First-principles data

Ga6N3P2As (space group C222, orthorhombic), point defect Se_P, 1 in 4 | r2SCAN meta-GGA | substitution energy 0.77 eV
delafossite PtCoO2, point defect Ga_Pt, 1 in 7 | DFT (PBEsol) | substitution energy -1.43 eV
LaAu4ZnAl2 (space group R-3m, rhombohedral), point defect Ga_Zn, 1 in 4 | DFT (PBEsol) | substitution energy 0.28 eV
D022 TaAl3 (space group I4/mmm), Nb substituting for Ta, 1 in 9 | HSE06 hybrid DFT (remark: doubtful: it includes the strain energy of another functional's geometry) | substitution energy -0.50 eV
Y3Sc2Al2N7 (space group C2/m), As substituting for N (next to 3 Al and 3 Y), 1 in 21 | DFT-LDA (remark: doubtful: it includes the strain energy of another functional's geometry) | substitution energy 3.55 eV
Ba6NiCu (space group P-31c, trigonal), point defect Co_Ni, 1 in 4 | PET-OMat-S (machine-learned potential) | substitution energy 0.91 eV
EuAgP (space group P63/mmc, hexagonal), point defect Sb_P, 1 in 8 | MACE-MPA-0 (machine-learned potential) | substitution energy 0.39 eV
Cu2CdSnS2Se2 (space group C2, monoclinic), point defect Ga_Sn, 1 in 4 | HSE06 hybrid DFT | substitution energy -0.12 eV
LaPd6In (space group P4/mmm, tetragonal), point defect Hg_In, 1 in 4 | SOGGA11 | substitution energy 1.18 eV
Mg3Zn5O8 (space group R3m), Sb substituting for Mg (site 3 of 3), 1 in 9 | PET-OMat-S+D3(BJ) (machine-learned potential) | substitution energy 5.18 eV
Hf2TiSiO8 (space group I-4m2, tetragonal), point defect Al_Si, 1 in 4 | HSE06 hybrid DFT (remark: doubtful: it includes the strain energy of another functional's geometry) | substitution energy 3.42 eV
Rh3Pd (space group P4/mmm, tetragonal), point defect Ru_Rh (next to 12 Rh), 1 in 24 | r2SCAN meta-GGA | substitution energy -0.13 eV
Sr2Pt4Al3Si (space group C222, orthorhombic), point defect Cd_Al (4-fold site), 1 in 9 | PET-OMat-S (machine-learned potential) | substitution energy 1.10 eV
Ti3NiS6 (space group P-31c), Hf substituting for Ti (site 2 of 2), 1 in 12 | r²SCAN+SOC (remark: doubtful: it includes the strain energy of another functional's geometry) | substitution energy -0.37 eV
barium tellurate (BaTeO4) (space group P21/c, monoclinic), point defect Se_O (site 3 of 4), 1 in 32 | DFT (PBEsol) (remark: doubtful: the cell isn't fully relaxed) | substitution energy 3.16 eV
Sr2MgRh4As3 (space group C222, orthorhombic), point defect Ru_Rh (site 2 of 3), 1 in 12 | DFT (PBEsol) | substitution energy 0.39 eV
Sr2MgAl7 (space group P-4m2, tetragonal), point defect Si_Al (site 3 of 5), 1 in 28 | DFT (PBEsol) | substitution energy 0.18 eV
NbNi2Si2 (space group I4/mmm), Al substituting for Ni, 1 in 10 | vdW-DF-cx (remark: doubtful: it includes the strain energy of another functional's geometry) | substitution energy 0.98 eV
MgCd2Zn3O6 (space group Pm, monoclinic), point defect Hg_Cd (site 1 of 2), 1 in 4 | r²SCAN+D4 | substitution energy 1.88 eV
SnTiO3 (space group P-1, triclinic), substitutional vanadium impurity at the Ti site, 1 in 6 | HSE06 hybrid DFT (remark: doubtful: it includes the strain energy of another functional's geometry) | substitution energy 1.90 eV
TiSi2-type RuAl2, point defect Ag_Al, 1 in 16 | DFT (PBEsol) | substitution energy 2.50 eV
MgHfZn2 (space group Fm-3m, cubic), point defect Au_Zn, 1 in 16 | r2SCAN meta-GGA | substitution energy -1.01 eV
CsKPdH4 (space group I-4m2), Rb substituting for Cs, 1 in 4 | DFT (PBEsol) | substitution energy -0.07 eV
Mg2TiPd9 (space group P4/mmm, tetragonal), point defect W_Ti, 1 in 4 | SevenNet-0 (machine-learned potential) | substitution energy 2.43 eV